Computed values

r²SCAN run on ZrRhPt6 in P4/mmm, tetragonal finished: formation enthalpy = -0.53 eV per atom